Calculations on Mg₃ZnS₄ [R3̄m] (cell parameters taken from Mg₃ZnSe₄) with DFT (PBEsol) yield a computed E_gap of 1.5 eV.
With DFT-LDA, we obtain for Na₂PbGeS₄ [C2/m] a computed E_gap of 0.0 eV.
With HSE06@PBE, we obtain for a two-dimensional structure of SnZrF₆ (+1% in-plane biaxial strain) a computed E_gap of 6.6 eV.
Calculations on ScGaO3 [Cm] (-2.4% biaxial strain in the (010) plane) with DFT-LDA yield a computed E_gap of 2.9 eV.
With AM05, we obtain for Nb₂AsP [Imm2] (+2% (001) biaxial strain) a computed E_gap of 0.0 eV.
Calculations on a two-dimensional structure of HfMoZr₂Te₈ with HSE03 yield a computed E_gap of 0.0 eV.
Calculations on K₂AgTlF₆ [Fm3̄m] with SCAN yield a computed E_gap of 0.4 eV.
Calculations on InTaC₂ [P6₃mc] with DFT (PBE) yield a computed E_gap of 0.7 eV.
Calculations on In₃P₂As [I4̄m2] with GW (G0W0 from PBE) yield a computed E_gap of 0.9 eV.
Calculations on CdZnO₂ [P3m1] with DFT (PBE) (remark: doubtful: the gap is so narrow that the bands may be crossed or inverted) yield a computed E_gap of 0.0 eV.
Calculations on tetragonal PbTiO₃ [P4mm] (under biaxial strain of +1.5% in the (001) plane, other dimensions fixed) with DFT (PBE) (remark: doubtful: it relaxed to a cell whose proportions differ from the given one's by over 8%) yield a computed E_gap of 2.0 eV.
Calculations on Mn₃CuAs₂ [P4mm] (uniaxially strained by +2.4% along [110]) with DFT (PBEsol) yield a computed E_gap of 0.0 eV.
Calculations on AlGa₅N₆ [P6̄m2] with HSE06@PBE yield a computed E_gap of 2.6 eV.
Calculations on tetragonal rutile SnO₂ (uniaxially strained by -0.75% along [100]) with DFT (PBEsol) yield a computed E_gap of 1.0 eV. As measured, SnO2 (P42/mnm) has a band gap of 3.5 eV (n-type electrode).
Calculations on cubic HfO2 [Fm-3m] with GW (G0W0 from PBE) yield a computed E_gap of 5.3 eV. Measurements on HfO2 (phase not stated) find a band gap of 5.9 eV.
With DFT (PBE), we obtain for Pb₅Zr₃Hf₂O₁₅ [R3m] a computed E_gap of 3.1 eV.